Computed values

| compound | symmetry | case | theory | remark | result |
|---|---|---|---|---|---|
| BaAg5 | P6/mmm | DFT-r2SCAN optimised crystal structure | r²SCAN + Boltzmann transport with a constant mean free path | this method missed its lab check; a component's sign depends on the scattering that is assumed; so anisotropic that a polycrystal's value can lie far from the mean | weak-field ordinary Hall coefficient at 295 K with the magnetic field along the a axis -1.32 ×10⁻¹⁰ m³/C; ordinary Hall resistivity per unit field ρH/B at 295 K for weak B along c (negative for electron-like conduction) -6.54 ×10⁻¹⁰ m³/C; directionally averaged low-field Hall coefficient R0 at T = 295 K -3.06 ×10⁻¹⁰ m³/C |
| δ-yttrium(II) hydride | - | DFT-r2SCAN optimised crystal structure | r²SCAN+SOC + Boltzmann transport with a constant relaxation time | the same calculation in r2SCAN missed its lab check on Hall coefficients for a constant mean free path | ordinary RH (295 K, B → 0) -0.049 ×10⁻¹⁰ m³/C |
| Y2Ni2Ga | Immm | r2SCAN-optimized geometry with lattice parameters a < b < c | LAK + Boltzmann transport with a constant relaxation time | the same calculation in r2SCAN missed its lab check on Hall coefficients for a constant mean free path; a component's sign depends on the scattering that is assumed; so anisotropic that a polycrystal's value can lie far from the mean | weak-field ordinary Hall coefficient at 295 K with the magnetic field along the a axis -1.48 ×10⁻¹⁰ m³/C; ordinary Hall coefficient for B ∥ b and ωcτ ≪ 1 at 295 K (RH < 0 for electrons) 3.71 ×10⁻¹⁰ m³/C; ordinary Hall resistivity per unit field ρH/B at 295 K for weak B along c (negative for electron-like conduction) 3.78 ×10⁻¹⁰ m³/C; directionally averaged low-field Hall coefficient R0 at T = 295 K 2.00 ×10⁻¹⁰ m³/C |
| K2Cu5Te5 | Cmcm | r2SCAN structure, axes a < b < c | PBEsol + Boltzmann transport with a constant relaxation time | the same calculation in r2SCAN missed its lab check on Hall coefficients for a constant mean free path; without dispersion, so weakly bound layers or chains may lie too far apart; a component's sign depends on the scattering that is assumed; may not be converged; so anisotropic that a polycrystal's value can lie far from the mean; numerically unsure, as it hardly conducts in one direction | weak-field ordinary Hall coefficient at 295 K with the magnetic field along the a axis -182 ×10⁻¹⁰ m³/C; ordinary Hall coefficient for B ∥ b and ωcτ ≪ 1 at 295 K (RH < 0 for electrons) 13.0 ×10⁻¹⁰ m³/C; ordinary Hall resistivity per unit field ρH/B at 295 K for weak B along c (negative for electron-like conduction) -4.47 ×10⁻¹⁰ m³/C; directionally averaged low-field Hall coefficient R0 at T = 295 K -57.9 ×10⁻¹⁰ m³/C |
| HfCo2Si2 | I4/mmm | DFT-r2SCAN optimised crystal structure | r²SCAN+SOC + Boltzmann transport with a constant mean free path | the same calculation in r2SCAN missed its lab check; a component's sign depends on the scattering that is assumed | weak-field ordinary Hall coefficient at 295 K with the magnetic field along the a axis 0.430 ×10⁻¹⁰ m³/C; ordinary Hall resistivity per unit field ρH/B at 295 K for weak B along c (negative for electron-like conduction) -0.069 ×10⁻¹⁰ m³/C; directionally averaged low-field Hall coefficient R0 at T = 295 K 0.264 ×10⁻¹⁰ m³/C |
| ZrPt | Cmcm | r2SCAN cell and atomic positions, with b > c > a | PBEsol + Boltzmann transport with a constant mean free path | the same calculation in r2SCAN missed its lab check; the lattice has imaginary phonons at 295 K in one or more functionals | weak-field ordinary Hall coefficient at 295 K with the magnetic field along the a axis -2.65 ×10⁻¹⁰ m³/C; ordinary Hall coefficient for B ∥ b and ωcτ ≪ 1 at 295 K (RH < 0 for electrons) -4.12 ×10⁻¹⁰ m³/C; ordinary Hall resistivity per unit field ρH/B at 295 K for weak B along c (negative for electron-like conduction) -1.16 ×10⁻¹⁰ m³/C; directionally averaged low-field Hall coefficient R0 at T = 295 K -2.64 ×10⁻¹⁰ m³/C |
| famatinite-type Cu3AsSe4 | - | DFT-r2SCAN optimised crystal structure | r²SCAN+SOC + Boltzmann transport with a constant mean free path | the same calculation in r2SCAN missed its lab check; a component's sign depends on the scattering that is assumed | weak-field ordinary Hall coefficient at 295 K with the magnetic field along the a axis 10.0 ×10⁻¹⁰ m³/C; ordinary Hall resistivity per unit field ρH/B at 295 K for weak B along c (negative for electron-like conduction) -0.093 ×10⁻¹⁰ m³/C; directionally averaged low-field Hall coefficient R0 at T = 295 K 6.66 ×10⁻¹⁰ m³/C |
| V2H (divanadium hydride) | I41/amd | DFT-r2SCAN optimised crystal structure | HSE06 + Boltzmann transport with a constant mean free path | the same calculation in r2SCAN missed its lab check | weak-field ordinary Hall coefficient at 295 K with the magnetic field along the a axis 0.729 ×10⁻¹⁰ m³/C; ordinary Hall resistivity per unit field ρH/B at 295 K for weak B along c (negative for electron-like conduction) 2.14 ×10⁻¹⁰ m³/C; directionally averaged low-field Hall coefficient R0 at T = 295 K 1.20 ×10⁻¹⁰ m³/C |
| LaGaBi2 | P6/mmm | r2SCAN structure | LAK + Boltzmann transport with a constant mean free path | the same calculation in r2SCAN missed its lab check; without dispersion, so weakly bound layers or chains may lie too far apart; a component's sign depends on the scattering that is assumed; so anisotropic that a polycrystal's value can lie far from the mean | weak-field ordinary Hall coefficient at 295 K with the magnetic field along the a axis 2.20 ×10⁻¹⁰ m³/C; ordinary Hall resistivity per unit field ρH/B at 295 K for weak B along c (negative for electron-like conduction) 22.6 ×10⁻¹⁰ m³/C; directionally averaged low-field Hall coefficient R0 at T = 295 K 8.99 ×10⁻¹⁰ m³/C |
| Li3Ga2 | R-3m | DFT-r2SCAN optimised crystal structure | LAK + Boltzmann transport with a constant relaxation time | the same calculation in r2SCAN missed its lab check on Hall coefficients for a constant mean free path | weak-field ordinary Hall coefficient at 295 K with the magnetic field along the a axis 1.51 ×10⁻¹⁰ m³/C; ordinary Hall resistivity per unit field ρH/B at 295 K for weak B along c (negative for electron-like conduction) 5.75 ×10⁻¹⁰ m³/C; directionally averaged low-field Hall coefficient R0 at T = 295 K 2.92 ×10⁻¹⁰ m³/C |
| CaNi2Si2 | I4/mmm | r2SCAN structure | r²SCAN + Boltzmann transport with a constant mean free path | this method missed its lab check; the bands' parts of the mean Hall coefficient nearly cancel, so unequal scattering could change even its sign | weak-field ordinary Hall coefficient at 295 K with the magnetic field along the a axis 0.223 ×10⁻¹⁰ m³/C; ordinary Hall resistivity per unit field ρH/B at 295 K for weak B along c (negative for electron-like conduction) 0.935 ×10⁻¹⁰ m³/C; directionally averaged low-field Hall coefficient R0 at T = 295 K 0.461 ×10⁻¹⁰ m³/C |
| Al5Mo | R-3c | DFT-r2SCAN optimised crystal structure | r²SCAN+SOC + Boltzmann transport with a constant relaxation time | the same calculation in r2SCAN missed its lab check on Hall coefficients for a constant mean free path | weak-field ordinary Hall coefficient at 295 K with the magnetic field along the a axis -2.14 ×10⁻¹⁰ m³/C; ordinary Hall resistivity per unit field ρH/B at 295 K for weak B along c (negative for electron-like conduction) -2.56 ×10⁻¹⁰ m³/C; directionally averaged low-field Hall coefficient R0 at T = 295 K -2.28 ×10⁻¹⁰ m³/C |
| Zr3Cu4Si2 | P-62m | r2SCAN structure | r²SCAN + Boltzmann transport with a constant relaxation time | this method missed its lab check on Hall coefficients for a constant mean free path; a component's sign depends on the scattering that is assumed | weak-field ordinary Hall coefficient at 295 K with the magnetic field along the a axis -2.83 ×10⁻¹⁰ m³/C; ordinary Hall resistivity per unit field ρH/B at 295 K for weak B along c (negative for electron-like conduction) 1.51 ×10⁻¹⁰ m³/C; directionally averaged low-field Hall coefficient R0 at T = 295 K -1.38 ×10⁻¹⁰ m³/C |
| rock-salt hafnium(IV) carbide | Fm-3m | DFT-r2SCAN optimised crystal structure | r²SCAN+SOC + Boltzmann transport with a constant mean free path | the same calculation in r2SCAN missed its lab check; the mean Hall coefficient's sign depends on the scattering that is assumed | ordinary RH (295 K, B → 0) -6.37 ×10⁻¹⁰ m³/C |
| alpha-AuSe | C2/m | r2SCAN structure, axes b < c < a | LAK + Boltzmann transport with a constant relaxation time | the same calculation in r2SCAN missed its lab check on Hall coefficients for a constant mean free path; without dispersion, so weakly bound layers or chains may lie too far apart; its Fermi surface is small, so slight doping could change this greatly; a component's sign depends on the scattering that is assumed; so anisotropic that a polycrystal's value can lie far from the mean; numerically unsure, as it hardly conducts in one direction | directionally averaged low-field Hall coefficient R0 at T = 295 K 6.15 ×10⁻¹⁰ m³/C |
| LuRu | Pm-3m | DFT-r2SCAN optimised crystal structure | PBEsol + Boltzmann transport with a constant relaxation time | the same calculation in r2SCAN missed its lab check on Hall coefficients for a constant mean free path | ordinary RH (295 K, B → 0) 0.444 ×10⁻¹⁰ m³/C |